Calculated properties

PBE+D3(BJ) predicts that an ultrathin sheet of tetragonal Fe2PBr in P4mm, #99 (layer count 2) (remark: doubtful) has a work function of 5.36 eV.